When one Cl2 molecule in silicon oxycarbide (amorphous, 9 at% C, 0 at% H, model formula Si42C10O64) (at one cell's bottleneck, in a ring of 9 Si and 9 O atoms, centred 2.43 Å from the nearest atom of the undisturbed glass, closest contact Cl to O 2.63 Å) is calculated with transition-state theory on r2SCAN+rVV10 (remark: not checked against measurements; the glass is a bond-switching model; may hold only below about 10^2 Pa; for the intact gas, which may also react with the glass; uncertain by an order of magnitude or more; a real film may be far more permeable), the log₁₀ gas permeability in mol·m/(m²·s·Pa), that cell, dilute limit, 25 °C is -28.0.

When one H2 molecule in amorphous silicon oxyfluoride (SiOF) whose F atomic fraction is 7% (represented by Si36F8O68) is calculated with transition-state theory on rev-vdW-DF2 on r2SCAN+rVV10 geometries (remark: not checked against measurements; the glass is a bond-switching model; uncertain by an order of magnitude or more; a real film may be far more permeable), the base-10 logarithm of the dilute-gas permeability P in mol/(m s Pa) at 25 °C, median across 5 cells is -17.7, the base-10 logarithm of the dilute-gas permeability P in mol/(m s Pa) at 200 °C, median across 5 cells is -15.8, the base-10 logarithm of the dilute-gas permeability P in mol/(m s Pa) at 400 °C, median across 5 cells is -14.8 and the base-10 logarithm of the dilute-gas permeability P in mol/(m s Pa) at 900 °C, median across 5 cells is -13.7.

When one H2O molecule in SiO2 in the amorphous state (at one cell's bottleneck, centred 2.48 Å from the nearest atom of the undisturbed glass, closest contact H to O 1.86 Å) is calculated with transition-state theory on r2SCAN+rVV10 (remark: this method missed its lab check on average over such films; a learned potential made the glass; the gas only turns or shifts at the saddle; the barrier is only a lower bound for its path; one of the path's saddles is unconfirmed, so the barrier may be too low; the top is approximate, as no saddle converged; uncertain by an order of magnitude or more; a real film may be far more permeable), the log₁₀ gas permeability in mol·m/(m²·s·Pa), that cell, dilute limit, 200 °C is -13.2, the log₁₀ gas permeability in mol·m/(m²·s·Pa), that cell, dilute limit, 400 °C is -13.6 and the log₁₀ gas permeability in mol·m/(m²·s·Pa), that cell, dilute limit, 900 °C is -13.8.

We ran transition-state theory on r2SCAN on r2SCAN+rVV10 geometries on one Kr atom in amorphous SiBCN with 8% H (modelled as Si28B24N54C8H10) (remark: not checked against measurements; the glass is a bond-switching model; uncertain by an order of magnitude or more; a real film may be far more permeable) and found that its base-10 logarithm of the dilute-gas permeability P in mol/(m s Pa) at 200 °C, median across 5 cells is -41.4 and its base-10 logarithm of the dilute-gas permeability P in mol/(m s Pa) at 400 °C, median across 5 cells is -33.4.

We ran transition-state theory on r2SCAN+rVV10 on one Ne atom in amorphous Si3N4 (at one cell's bottleneck, in a ring of 5 Si and 5 N atoms, centred 1.18 Å from the nearest atom of the undisturbed glass, closest contact Ne to N 2.20 Å) (remark: not checked against measurements; a learned potential made the glass; bonds of the glass change; uncertain by an order of magnitude or more; a real film may be far more permeable) and found that its log₁₀ gas permeability in mol·m/(m²·s·Pa), that cell, dilute limit, 25 °C is -88.8, its log₁₀ gas permeability in mol·m/(m²·s·Pa), that cell, dilute limit, 200 °C is -61.2, its log₁₀ gas permeability in mol·m/(m²·s·Pa), that cell, dilute limit, 400 °C is -47.3 and its log₁₀ gas permeability in mol·m/(m²·s·Pa), that cell, dilute limit, 900 °C is -33.2.

We ran transition-state theory on r2SCAN+rVV10 on one N2 molecule in amorphous SiO2 with one OH group to six Si (modelled as Si36O75H6) (at one cell's bottleneck, centred 0.96 Å from the nearest atom of the undisturbed glass, closest contact N to H 2.12 Å) (remark: not checked against measurements; the glass is a bond-switching model; the barrier is only a lower bound for its path; uncertain by an order of magnitude or more; a real film may be far more permeable) and found that its log₁₀ gas permeability in mol·m/(m²·s·Pa), that cell, dilute limit, 25 °C is -28.3, its log₁₀ gas permeability in mol·m/(m²·s·Pa), that cell, dilute limit, 200 °C is -23.3 and its log₁₀ gas permeability in mol·m/(m²·s·Pa), that cell, dilute limit, 400 °C is -20.6.

When one H2 molecule in phosphosilicate glass with one P to eight Si (modelled as Si32P4O74) (at one cell's bottleneck, in a ring of 9 Si, 1 P and 10 O atoms, centred 2.13 Å from the nearest atom of the undisturbed glass, closest contact H to O 2.35 Å) is calculated with transition-state theory on r2SCAN+rVV10 (remark: not checked against measurements; the glass is a bond-switching model; uncertain by an order of magnitude or more; a real film may be far more permeable), the log₁₀ gas permeability in mol·m/(m²·s·Pa), that cell, dilute limit, 25 °C is -18.8, the log₁₀ gas permeability in mol·m/(m²·s·Pa), that cell, dilute limit, 200 °C is -16.7, the log₁₀ gas permeability in mol·m/(m²·s·Pa), that cell, dilute limit, 400 °C is -15.6 and the log₁₀ gas permeability in mol·m/(m²·s·Pa), that cell, dilute limit, 900 °C is -14.4.

When one N2 molecule in amorphous SiOCN with 11% H (modelled as Si40O40N18C10H14) (at one cell's bottleneck, in a ring of 8 Si, 1 C, 2 N and 5 O atoms, centred 2.14 Å from the nearest atom of the undisturbed glass, closest contact N to H 2.38 Å) is calculated with transition-state theory on r2SCAN+rVV10 (remark: not checked against measurements; the glass is a bond-switching model; for the intact gas, which may also react with the glass; uncertain by an order of magnitude or more; a real film may be far more permeable), the log₁₀ gas permeability in mol·m/(m²·s·Pa), that cell, dilute limit, 25 °C is -20.9, the log₁₀ gas permeability in mol·m/(m²·s·Pa), that cell, dilute limit, 200 °C is -18.7 and the log₁₀ gas permeability in mol·m/(m²·s·Pa), that cell, dilute limit, 400 °C is -17.5.

When one triplet O2 molecule in amorphous hydrogenated silicon nitride (SiN:H) with 20 atomic percent hydrogen (simulation cell Si44N62H26) is calculated with transition-state theory on PBE0-D3(BJ) on r2SCAN+rVV10 geometries (remark: not checked against measurements; the glass is a bond-switching model; the search can miss sites where the gas takes an electron or reacts; for the intact gas, which may also react with the glass; may be too low, as a cell with no path isn't counted; uncertain by an order of magnitude or more; a real film may be far more permeable; in some cells the gas is partly an ion, which semilocal DFT favours, or some of the gas's spin passes to the glass), the base-10 logarithm of the dilute-gas permeability P in mol/(m s Pa) at 25 °C, median across 4 cells is -51.4, the base-10 logarithm of the dilute-gas permeability P in mol/(m s Pa) at 200 °C, median across 4 cells is -38.2 and the base-10 logarithm of the dilute-gas permeability P in mol/(m s Pa) at 400 °C, median across 4 cells is -31.4.

We ran transition-state theory on r2SCAN+rVV10 on one Xe atom in amorphous hydrogenated silicon carbonitride (a-SiCN:H) containing 21 at.% hydrogen (Si46N32C26H28 model) (at one cell's bottleneck, in a ring of 6 Si, 3 C and 3 N atoms, centred 1 Å from the nearest atom of the undisturbed glass, closest contact Xe to H 2.07 Å) (remark: not checked against measurements; the glass is a bond-switching model; uncertain by an order of magnitude or more; a real film may be far more permeable) and found that its log₁₀ gas permeability in mol·m/(m²·s·Pa), that cell, dilute limit, 25 °C is -141.7, its log₁₀ gas permeability in mol·m/(m²·s·Pa), that cell, dilute limit, 200 °C is -94.8 and its log₁₀ gas permeability in mol·m/(m²·s·Pa), that cell, dilute limit, 400 °C is -71.0.

When one triplet O2 molecule in amorphous hydrogenated silicon carbonitride (a-SiCN:H) containing 39 at.% hydrogen (Si36N22C28H54 model) (at one cell's bottleneck, centred 2.02 Å from the nearest atom of the undisturbed glass, closest contact O to H 2.09 Å) is calculated with transition-state theory on r2SCAN+rVV10 (remark: not checked against measurements; the glass is a bond-switching model; the search can miss sites where the gas takes an electron or reacts; uncertain by an order of magnitude or more; a real film may be far more permeable), the log₁₀ gas permeability in mol·m/(m²·s·Pa), that cell, dilute limit, 25 °C is -19.4, the log₁₀ gas permeability in mol·m/(m²·s·Pa), that cell, dilute limit, 200 °C is -17.7 and the log₁₀ gas permeability in mol·m/(m²·s·Pa), that cell, dilute limit, 400 °C is -16.8.

When one Ar atom in amorphous sp²-BN (at one cell's bottleneck, in a ring of 6 B and 6 N atoms, centred 1.79 Å from the nearest atom of the undisturbed glass, closest contact Ar to B 2.42 Å) is calculated with transition-state theory on r2SCAN+rVV10 (remark: not checked against measurements; the glass is a bond-switching model; uncertain by an order of magnitude or more; a real film may be far more permeable), the log₁₀ gas permeability in mol·m/(m²·s·Pa), that cell, dilute limit, 25 °C is -88.7, the log₁₀ gas permeability in mol·m/(m²·s·Pa), that cell, dilute limit, 200 °C is -61.2 and the log₁₀ gas permeability in mol·m/(m²·s·Pa), that cell, dilute limit, 400 °C is -47.2.